Compound & System & Functional & Remark & Result \\
\hline
In-Ga-Zn oxide (amorphous, 3:2:1 metal atomic ratio) & Ga atom (bonded to 4 O; 3.90 Å from the defect) at an O vacancy (charge +2; the missing O was bonded to 2 In, 1 Ga and 1 Zn; nearest metals In at 2.3 Å, In at 2.3 Å, Ga at 2.3 Å, Zn at 2.4 Å and Ga at 3.6 Å) & DFT (r2SCAN) & such values missed their lab check; a learned potential made the glass; includes a lasting rearrangement of the glass & ⁷¹Ga C_Q 19.4 MHz; EFG asymmetry parameter η 0.60 \\
amorphous Ga2O3 & Ga atom (bonded to 4 O; to 5 O without the defect; 2.21 Å from the defect) at an O vacancy holding one H (charge +1; as H on metal; the missing O was bonded to 3 Ga; nearest metals Ga at 1.9 Å, Ga at 2.2 Å, Ga at 2.2 Å, Ga at 3.2 Å and Ga at 3.4 Å) & DFT (r2SCAN) & such values missed their lab check; a learned potential made the glass & ⁷¹Ga C_Q -30.7 MHz; EFG asymmetry parameter η 0.58 \\
amorphous GaZnO_x (Ga/Zn = 1/1) & Ga atom (bonded to 4 O at 1.82 to 1.90 Å) (the higher in coupling of 2 such), pristine, quenched model 7 & DFT (r2SCAN) & such values missed their lab check; a learned potential made the glass & ⁷¹Ga C_Q 23.3 MHz; EFG asymmetry parameter η 0.36 \\
amorphous Ga-Zn oxide (Ga:Zn = 5:1) & Ga atom (bonded to 5 O at 1.85 to 2.07 Å) (the lower in coupling of 2 such), defect-free, quenched sample 6 & HSE06 on r²SCAN geometries & such values missed their lab check; a learned potential made the glass & ⁷¹Ga C_Q -20.0 MHz \\
amorphous InGaO_x (In/Ga = 1/5) & Ga atom (bonded to 5 O; 3.56 Å from the defect) at interstitial H (charge -1; as H on metal; nearest metals Ga at 1.5 Å, Ga at 2.7 Å, Ga at 2.9 Å, In at 3.2 Å and Ga at 3.3 Å) & DFT (r2SCAN) & such values missed their lab check; a learned potential made the glass; usually not the lowest form at this charge; includes a lasting rearrangement of the glass & ⁷¹Ga C_Q -17.3 MHz; EFG asymmetry parameter η 0.86 \\
In-Ga-Zn oxide (amorphous, 1:3:6 metal atomic ratio) & Ga atom (bonded to 4 O at 1.80 to 1.94 Å), pristine, quenched model 6 & HSE06 on r²SCAN geometries & such values missed their lab check; a learned potential made the glass; the sign means little, as η is near 1 & ⁷¹Ga C_Q 25.6 MHz \\
amorphous GaZnO_x (Ga/Zn = 2/1) & Ga atom (with a share of the trapped electrons; neighbours O at 1.90, 1.92 and 1.93 Å; nearest metal Ga at 2.42 Å; 1.61 Å from the defect) at an O vacancy with one H 3.6 Å away (charge -1; as H on metal; the missing O was bonded to 2 Ga and 1 Zn; the metals nearest to the vacant site are Ga at 1.5 Å, Ga at 1.6 Å, Zn at 2.1 Å, Ga at 3.2 Å and Ga at 3.2 Å) & DFT (r2SCAN) & such values missed their lab check; a learned potential made the glass; metals trap two of the electrons; includes a lasting rearrangement of the glass & ⁷¹Ga C_Q -23.9 MHz; EFG asymmetry parameter η 0.52 \\
amorphous InGaZnO4 (cooled at 3 K/ps) & Ga atom (bonded to 4 O; 1.95 Å from the defect) at an O vacancy with one H 4.4 Å away (charge +1; as H on metal; the missing O was bonded to 2 Ga and 1 Zn; the metals nearest to the vacant site are Ga at 1.8 Å, Ga at 2.0 Å, Zn at 2.7 Å, Zn at 2.9 Å and Zn at 3.2 Å) & HSE06 on r²SCAN geometries & such values missed their lab check; a learned potential made the glass & ⁷¹Ga C_Q 18.2 MHz \\
In-Ga-Zn oxide (amorphous, 1:2:1 metal atomic ratio) & Ga atom (bonded to 4 O at 1.82 to 1.91 Å), pristine, quenched model 5 & DFT (r2SCAN) & such values missed their lab check; a learned potential made the glass & ⁷¹Ga C_Q 11.9 MHz; EFG asymmetry parameter η 0.85 \\
amorphous InGaO_x (In/Ga = 1/2) & Ga atom (neighbours O at 1.86, 1.88, 1.89 and 2.05 Å; H at 1.70 Å; nearest metal Ga at 2.78 Å; 1.7 Å from the defect) at an O vacancy holding one H (charge +1; as H on metal; the missing O was bonded to 1 In and 3 Ga; nearest metals Ga at 1.9 Å, Ga at 1.9 Å, Ga at 2.2 Å, In at 2.3 Å and Ga at 3.4 Å) & HSE06 on r²SCAN geometries & such values missed their lab check; a learned potential made the glass & ⁷¹Ga C_Q -22.3 MHz; EFG asymmetry parameter η 0.29 \\
amorphous GaZnO_x (Ga/Zn = 1/5) & Ga atom (bonded to 4 O; 3.09 Å from the defect) at an O vacancy (charge +2; the missing O was bonded to 1 Ga and 3 Zn; nearest metals Zn at 2.0 Å, Zn at 2.4 Å, Zn at 2.6 Å, Ga at 2.6 Å and Zn at 3.0 Å) & HSE06 on r²SCAN geometries & such values missed their lab check; a learned potential made the glass & ⁷¹Ga C_Q -8.9 MHz \\
In-Ga-Zn oxide (amorphous, 1:4:1 metal atomic ratio) & Ga atom (bonded to 5 O; to 6 O without the defect; 2.48 Å from the defect) at an O vacancy (charge 0; the missing O was bonded to 3 Ga; nearest metals Ga at 1.5 Å, Ga at 1.7 Å, Ga at 2.5 Å, Ga at 3.3 Å and Ga at 3.5 Å) & DFT (r2SCAN) & such values missed their lab check; a learned potential made the glass & ⁷¹Ga C_Q 19.5 MHz; EFG asymmetry parameter η 0.18 \\